| compound | symmetry | system | functional | remark | result |
|---|---|---|---|---|---|
| Zn<sub>2</sub>Pt | P-3m1 | - | LDA | - | electronic DOS in a window of about ±0.2 eV centered on the Fermi energy 0.393 states/eV per atom; Fermi velocity averaged over the Fermi surface 8.155 10⁵ m/s |
| MoCoN<sub>2</sub> | P6<sub>3</sub>mc | - | PBEsol | - | electronic DOS in a window of about ±0.2 eV centered on the Fermi energy 0.623 states/eV per atom; near-E<sub>F</sub> spin polarization -40.48 %; largest on-site spin moment 0.727 μ_B |
| BaIr2Si2 | I4/mmm | on the lattice of BaCo2Si2 | PBEsol | - | electronic DOS in a window of about ±0.2 eV centered on the Fermi energy 0.330 states/eV per atom; Drude plasma energy ħω_p averaged over directions 3.767 eV; Drude plasma frequency for light polarized in the basal plane 3.376 eV; bare c-axis plasma frequency ω<sub>p</sub>,c 4.448 eV; ρ × λ (directional average) 20.91 10⁻¹⁶ Ω m²; basal-plane resistivity scaling figure of merit (ρ<sub>0λ</sub>) 24.39 10⁻¹⁶ Ω m² |
| Pb<sub>2</sub>CdAs<sub>2</sub> | R-3m | - | r2SCAN+rVV10 | - | electronic DOS in a window of about ±0.2 eV centered on the Fermi energy 0.256 states/eV per atom |
| Al<sub>2</sub>C<sub>3</sub> | C2/m | cell parameters taken from Mg<sub>2</sub>C<sub>3</sub> | LDA | - | electronic DOS in a window of about ±0.2 eV centered on the Fermi energy 0.313 states/eV per atom |
| Al<sub>5</sub>CoHf | P4/mmm | - | r2SCAN | - | electronic DOS in a window of about ±0.2 eV centered on the Fermi energy 0.313 states/eV per atom |
| L21 AlRu<sub>2</sub>Nb | - | under uniaxial strain of +0.5% in the [111] direction | r2SCAN+rVV10 | - | electronic DOS in a window of about ±0.2 eV centered on the Fermi energy 0.046 states/eV per atom; E<sub>strain</sub> 0.324 meV/atom; σ (uniaxial, tension positive) 1.648 GPa |
| Ag<sub>5</sub>Pt | P-6m2 | - | HSE12s | - | electronic DOS in a window of about ±0.2 eV centered on the Fermi energy 0.253 states/eV per atom |
| Co4ZrTaSi4 | Cmmm | -1.6% biaxial strain in the (001) plane | r2SCAN+SOC | - | electronic DOS in a window of about ±0.2 eV centered on the Fermi energy 0.406 states/eV per atom; E<sub>strain</sub> 10.07 meV/atom; half-trace of the in-plane stress tensor (compression negative) -8.010 GPa |
| Ru<sub>3</sub>WTi<sub>4</sub> | P4/mmm | - | HSE06 | - | electronic DOS in a window of about ±0.2 eV centered on the Fermi energy 0.377 states/eV per atom |
| CaScAu2Ga2 | P-3m1 | - | AM05 | - | electronic DOS in a window of about ±0.2 eV centered on the Fermi energy 0.413 states/eV per atom |
| L12 PtAu3 | Pm-3m | - | r2SCAN | - | electronic DOS in a window of about ±0.2 eV centered on the Fermi energy 0.450 states/eV per atom; Fermi velocity averaged over the Fermi surface 7.184 10⁵ m/s; Drude plasma energy ħω_p averaged over directions 7.097 eV; ρ × λ (directional average) 9.700 10⁻¹⁶ Ω m² |
| D0a Ni<sub>3</sub>Nb | - | (010)-plane biaxial strain: +1.6% | HSE06 | - | electronic DOS in a window of about ±0.2 eV centered on the Fermi energy 0.389 states/eV per atom; E<sub>strain</sub> 7.931 meV/atom; half-trace of the in-plane stress tensor (compression negative) 6.580 GPa |
| AlPd<sub>2</sub>Y | P6<sub>3</sub>/mmc | external pressure of 3 GPa | r2SCAN | - | electronic DOS in a window of about ±0.2 eV centered on the Fermi energy 0.538 states/eV per atom |
| Si<sub>5</sub>C | P3m1 | (0001)-plane biaxial strain: +1.6% | optPBE-vdW | - | electronic DOS in a window of about ±0.2 eV centered on the Fermi energy 0.051 states/eV per atom; E<sub>strain</sub> 5.658 meV/atom; half-trace of the in-plane stress tensor (compression negative) 3.240 GPa |
| CaYPt2 | P4/mmm | - | PBEsol | - | electronic DOS in a window of about ±0.2 eV centered on the Fermi energy 0.420 states/eV per atom; Fermi velocity averaged over the Fermi surface 7.045 10⁵ m/s; modulus of rigidity (Hill average) 38.11 GPa; VRH Young's modulus 100.2 GPa; elastic constant C<sub>11</sub> 138.0 GPa; elastic constant C<sub>12</sub> 72.27 GPa |
| fcc Ir | Fm-3m | -2.25% uniaxial strain along [111], other dimensions held | HSE06 | - | electronic DOS in a window of about ±0.2 eV centered on the Fermi energy 0.695 states/eV per atom; Fermi velocity averaged over the Fermi surface 9.810 10⁵ m/s |
| Cu<sub>2</sub>OSe | I-42d | - | v2-sregTM | - | electronic DOS in a window of about ±0.2 eV centered on the Fermi energy 0.911 states/eV per atom |
| AgNi<sub>2</sub>Ru | R-3m | - | r2SCAN-L | - | electronic DOS in a window of about ±0.2 eV centered on the Fermi energy 1.116 states/eV per atom; Fermi velocity averaged over the Fermi surface 3.215 10⁵ m/s |
| Ti4C5 | I4/m | - | AM05 | - | electronic DOS in a window of about ±0.2 eV centered on the Fermi energy 0.374 states/eV per atom |
| SnFeF<sub>6</sub> | R-3 | - | vdW-DF | - | electronic DOS in a window of about ±0.2 eV centered on the Fermi energy 0.534 states/eV per atom; near-E<sub>F</sub> spin polarization -91.74 %; largest on-site spin moment 3.837 μ_B |
| RhTeS<sub>2</sub> | C2/m | +2.4% equibiaxial strain in (001), other strain components zero | HISS | - | electronic DOS in a window of about ±0.2 eV centered on the Fermi energy 0.257 states/eV per atom; Fermi velocity averaged over the Fermi surface 6.919 10⁵ m/s; E<sub>strain</sub> 16.42 meV/atom; half-trace of the in-plane stress tensor (compression negative) 5.050 GPa |
| ordered Mg<sub>0.5</sub>Cd<sub>0.5</sub>PtIn | P-4m2 | (001)-plane biaxial strain: -2% | rMS-RPBEl | - | electronic DOS in a window of about ±0.2 eV centered on the Fermi energy 0.404 states/eV per atom |
| HfNiSi4 | R-3m | on the lattice of TiNiSi4 | PBEsol | doubtful: the average over energy may be far from the value at the Fermi level itself, and can even change the other way | electronic DOS in a window of about ±0.2 eV centered on the Fermi energy 0.292 states/eV per atom |
| WRh2Al | P4/mmm | - | PBEsol+SOC | - | electronic DOS in a window of about ±0.2 eV centered on the Fermi energy 0.307 states/eV per atom; Fermi velocity averaged over the Fermi surface 5.984 10⁵ m/s |
| Mo<sub>4</sub>VNb | Cmmm | - | HISS | - | electronic DOS in a window of about ±0.2 eV centered on the Fermi energy 0.345 states/eV per atom |
| Al<sub>3</sub>WHf<sub>2</sub> | R-3m | under uniaxial strain of +1.5% in the [0001] direction | r2SCAN+SOC | - | electronic DOS in a window of about ±0.2 eV centered on the Fermi energy 0.581 states/eV per atom; E<sub>strain</sub> 2.929 meV/atom; σ (uniaxial, tension positive) 3.587 GPa |
| AgRhMg<sub>4</sub> | P4/mmm | external pressure of 4.5 GPa | LAK | - | electronic DOS in a window of about ±0.2 eV centered on the Fermi energy 0.267 states/eV per atom |
| Cu<sub>3</sub>Ta | P6<sub>3</sub>/mmc | - | r2SCAN | - | electronic DOS in a window of about ±0.2 eV centered on the Fermi energy 0.771 states/eV per atom |
| rhombohedral Ni<sub>3</sub>C | - | - | rMS-RPBEl | - | electronic DOS in a window of about ±0.2 eV centered on the Fermi energy 0.649 states/eV per atom |
| Ru<sub>3</sub>W | I4/mmm | - | LDA | - | electronic DOS in a window of about ±0.2 eV centered on the Fermi energy 0.862 states/eV per atom; Fermi velocity averaged over the Fermi surface 4.905 10⁵ m/s |
| AlCuCo | P4/nmm | - | r2SCAN | - | electronic DOS in a window of about ±0.2 eV centered on the Fermi energy 0.591 states/eV per atom; near-E<sub>F</sub> spin polarization -53.73 %; largest on-site spin moment 1.617 μ_B |